Within the study of doping limits (r2SCAN+rVV10, against HSE06's band edges), ordered ZnSn$_{0.5}$Si$_{0.5}$P$_2$ (I-4) is found to have an E$_C$ − E$_F$ at the n-type doping limit of 0.355 eV and a p-type pinning energy relative to the VBM of 0.05 eV.
Cs$_2$SiP$_2$ (Ibam) was studied in the study of doping limits (r2SCAN, against HSE06's band edges), where its E$_C$ − E$_F$ at the n-type doping limit equals 0.03 eV.
cubic magnesium phosphide was studied in HSE06, where its calculated bandgap energy equals 2.23 eV. In the lab, it shows a band gap of 1.6 eV (approximate value).
Within r²SCAN, La$_3$B$_2$N$_4$ (Immm) (no spin) is found to have a formation energy of -1.51 eV atom⁻¹.
An interstitial H atom in ordered InAs$_{0.875}$P$_{0.125}$ (F-43m) was studied in r2SCAN+rVV10, where its single-atom hydrogen binding energy in the host equals -1.52 eV, its volume change on inserting one H atom equals 22.0 Å³ and its net cell magnetic moment change ΔM for one added H atom equals 0.00 μ_B.
Within r2SCAN+U, La3SmFe4O12 (Pm, No. 6) (remark: 4f moments left out) is found to have a magnetic moment of 0.00 μ_B/atom.
YZr$_3$Ir$_2$ (Fd-3m) was studied in r²SCAN, where its modulus of rigidity (G) equals 29 GPa and its E equals 79 GPa.
LiAlSe2 (I-42d, tetragonal) was studied in r2SCAN+rVV10, where its formation energy equals -1.25 eV atom⁻¹.
Within r²SCAN, Cd$_2$ZnS$_3$ (Imm2) is found to have a magnetic moment of 0.00 μ_B/atom.
Pr$_2$Ti$_2$O$_7$ (praseodymium titanate) (Fd-3m) (ion: Cu, by: interstitial, directions: 1) was studied in r2SCAN (on a learned potential's structures, which DFT didn't relax again where its forces were small, with any size correction from that potential's own relaxations), where its migration energy E$_m$ of Cu_i along the easiest route equals 1.486 eV.
the (001) ordered InTe$_{0.5}$S$_{2.5}$ surface (P1) was studied in r²SCAN, where its surface energy equals 0.13 J/m2.
trirutile Al$_2$TeO$_6$ was studied in HSE06, where its magnetic moment equals 0.00 μ_B/atom.
Within r²SCAN, the (203) Hf$_2$TaC$_3$ surface (Pnma) is found to have a surface energy of 1.76 J/m2.
YTa2N4 (Pnma) (slab: large) was studied in r²SCAN (remark: −2.27 eV on another face), where its ΔE_OH* (r2SCAN) equals -2.976 eV.
KTl2BS3 (P21/m) was studied in an optimally tuned hybrid (PBE-based, with a spin-orbit correction), where its calculated E$_g$,dir − E$_g$,fund (OT hybrid functional) equals 0.00 eV.
Within r²SCAN, the (310) La$_3$SiBr$_3$ surface (I4$_1$32) is found to have a workfunction of 2.61 eV.